formula  case  functional  remark  result
antipolar orthorhombic Pbca ZrO2 with a strontium cation fraction of 3.12% and a compensating oxygen-vacancy concentration of 1.56% of O sites  -3% biaxial strain relative to the polar phase's (001) plane, lowest-energy orientation for this phase, one Zr31SrO63 SQS cell  r2SCAN+rVV10  -  mean atomic charge of Sr from Bader analysis 1.59 e; mean atomic charge of Zr from Bader analysis 2.68 e; mean atomic charge of O from Bader analysis -1.34 e
Sr-doped, O-deficient tetragonal Hf0.5Zr0.5O2 (P42/nmc) with Sr on 3.12% of cation sites and compensating vacancies on 1.56% of O sites  -1% biaxial strain relative to the polar phase's (111) plane, lowest-energy orientation for this phase, one Zr16Hf15SrO63 SQS cell  r2SCAN+rVV10  the tetragonal cell is distorted, and is tetragonal only on average  mean atomic charge of Sr from Bader analysis 1.59 e; mean atomic charge of Hf from Bader analysis 2.73 e; mean atomic charge of Zr from Bader analysis 2.69 e; mean atomic charge of O from Bader analysis -1.36 e
polar orthorhombic (Pca21) HfO2 with Sr on 3.12% of the cation sites and compensating vacancies on 1.56% of the O sites  clamped to the polar phase's (111) plane at -1% biaxial strain, in its own lowest orientation, one quasi-random Hf31SrO63 cell  r2SCAN+rVV10  -  mean atomic charge of Sr from Bader analysis 1.59 e; mean atomic charge of Hf from Bader analysis 2.72 e; mean atomic charge of O from Bader analysis -1.36 e
layer-doped t-ZrO2 (P42/nmc, Sr cation fraction 6.25%, adjacent cation planes parallel to the polar phase's ac plane filled in succession, charge compensated by vacancies on 3.12% of the O sublattice)  Zr30Sr2O62 supercell, cell shape and volume relaxed to zero stress  r2SCAN+rVV10  -  mean atomic charge of Sr from Bader analysis 1.60 e; mean atomic charge of Zr from Bader analysis 2.69 e; mean atomic charge of O from Bader analysis -1.35 e
Sr-doped, O-deficient tetragonal ZrO2 (P42/nmc) with Sr on 9.38% of cation sites and compensating vacancies on 4.69% of O sites  zero stress, one Zr29Sr3O61 special quasirandom structure (SQS)  r2SCAN+rVV10  the tetragonal cell is distorted, and is tetragonal only on average; nearer to cubic than to tetragonal  mean atomic charge of Sr from Bader analysis 1.60 e; mean atomic charge of Zr from Bader analysis 2.69 e; mean atomic charge of O from Bader analysis -1.35 e
HfO2 (polar orthorhombic Pca2₁) doped with Sr on 9.38% of the cation sublattice and charge-balanced by vacancies on 4.69% of O sites  zero stress, one Hf29Sr3O61 special quasirandom structure (SQS)  r2SCAN+rVV10  the polar phase is strongly distorted  mean atomic charge of Sr from Bader analysis 1.60 e; mean atomic charge of Hf from Bader analysis 2.72 e; mean atomic charge of O from Bader analysis -1.37 e
tetragonal (P42/nmc) Hf0.75Zr0.25O2 with Sr on 6.25% of the cation sites and compensating vacancies on 3.12% of the O sites  stress-free, one quasi-random Hf23Zr7Sr2O62 cell  r2SCAN+rVV10  the tetragonal cell is distorted, and is tetragonal only on average  mean atomic charge of Sr from Bader analysis 1.60 e; mean atomic charge of Hf from Bader analysis 2.73 e; mean atomic charge of Zr from Bader analysis 2.69 e; mean atomic charge of O from Bader analysis -1.37 e
Sr-doped monoclinic Hf0.5Zr0.5O2 (P21/c) with Sr on 9.38% of cation sites and charge-compensating vacancies on 4.69% of O sites  zero stress, one Zr15Hf14Sr3O61 special quasirandom structure (SQS)  r2SCAN+rVV10  -  mean atomic charge of Sr from Bader analysis 1.59 e; mean atomic charge of Hf from Bader analysis 2.71 e; mean atomic charge of Zr from Bader analysis 2.67 e; mean atomic charge of O from Bader analysis -1.36 e